1. amorphous In-Ga-Zn oxide (In:Ga:Zn = 1:3:2), Zn atom (bonded to 3 O; to 4 O without the defect; 3.48 Å from the defect) at interstitial H (charge -1; as a hydroxyl; nearest metals Ga at 2.4 Å, Ga at 2.5 Å, Ga at 2.5 Å, Ga at 2.7 Å and In at 3.3 Å): HSE06 on r2SCAN geometries (remark: such values missed their lab check; a learned potential made the glass; it may ionize in a larger cell; metals trap two of the electrons, and in HSE06 such forms are almost never as stable as charge +1) ⁶⁷Zn quadrupole coupling constant (C_Q) 43.4 MHz
2. *BH2Cl → *BH2 + *Cl over Co(0001): rev-vdW-DF2 (remark: not checked against measurements) reaction energy relative to isolated adsorbed species, without coadsorbate interactions -0.27 eV
3. gas-phase dissociation AsEt3 → AsEt2 + C2H5: r2SCAN-D4//ωB97X-D3(BJ) (remark: not checked against measurements) BDE at 0 K 2.38 eV
4. hexagonal close-packed Ru, vacancy-mediated nickel diffusion on the ruthenium sublattice, path: the lowest for long-range travel: DFT-r2SCAN (remark: a rival form or path lies close; the same calculation in PBEsol missed its lab check) volume of migration, defined as +∂Em/∂p 2.1 Å3, strain derivative of the migration barrier for biaxial strain in the (001) plane (tensile positive) -42 meV/%, minimum strain derivative of the migration barrier over orientations, uniaxial stress along [100] (tensile strain positive) -41 meV/%, max. dE_m/dε over orientations (uniaxial stress ∥ [100], tensile ε > 0) 33 meV/%
5. Ga dangling bond (backed by three N) with added OH near the interface of Al2SiO5 on GaN(0001), depth 0.8 Å in the GaN, Ga-polar (0001) face against Al2SiO5, interface 1: DFT-HSE06 (remark: one site in one model; the site was built around H, so may be tight; a lower structure may be missing; the passivant also bonds to other atoms; not checked against measurements) binding energy with respect to a gas-phase OH radical, positive when bound, with charge q = 0 before and after 4.17 eV, binding energy (positive if bound) relative to a free OH radical (Fermi level at the VBM of GaN) 1.26 eV, binding energy (positive if bound) relative to a free OH radical (Fermi level at mid-gap of GaN) 2.86 eV, binding energy (positive if bound) relative to a free OH radical (Fermi level at the CBM of GaN) 4.17 eV
6. wurtzite-phase AlN(0001) capacitor with SrO-terminated SrNbO3(001) top and bottom electrodes shorted together, cubic-phase perovskite SrNbO3 strained onto a film of 8 cation planes, atomically abrupt contacts, single-domain state: r2SCAN+rVV10 (remark: not checked against measurements) mean out-of-plane polar cation–anion displacement δz in the bulk crystal 0.59 Å
7. (Mg, Hf)-codoped w-AlN with Mg on 16.7% and Hf on 16.7% of cation sites, σ = 0, Al32Mg8Hf8N48 SQS (one configuration), lowest path found for P reversal of 48 f.u., no constraint on the path: r2SCAN+rVV10 (remark: not checked against measurements) polarization reversal barrier 62.7 meV per formula unit
8. SiH2Cl2 on pristine cubic (bixbyite) In2O3(111), coverage 0.56 per nm², reacted: split into SiH2Cl (on O) and Cl (on In), 1 Si-Cl bond opened: rev-vdW-DF2//r2SCAN+rVV10 (remark: not checked against measurements; other products may be lower) reactive adsorption energy relative to the gas-phase molecule (negative = exothermic) -2.67 eV